First-principles data

formula & symmetry & system & functional & remark & result \\
\hline
CuRhF6 & P-31c, trigonal & neutral V_Cu, simulation box of 48 atoms & DFT-HSE06 & doubtful: the cells may be in different spin or electronic states, so their differences needn't come from the stated change & computed widest gap near the Fermi level 0.815 eV; computed gap between filled and empty levels 0.815 eV; largest spin moment on one atom 1.164 μB \\
La2PTe & R-3m, rhombohedral & S_Te, site fraction 1/7 & HSE12 & - & density of states within about 0.4 eV of the Fermi level 0.319 states/eV per atom \\
Rb3K2LiBi2 & R-3m, rhombohedral & - & MACE-MPA-0 (machine-learned potential) & - & bulk modulus 12 GPa \\
tantalum mononitride (TaN) & P-62m, hexagonal & Ru_Ta (6-fold site), site fraction 1/18 & r2SCAN-L & - & density of states within about 0.4 eV of the Fermi level 0.175 states/eV per atom \\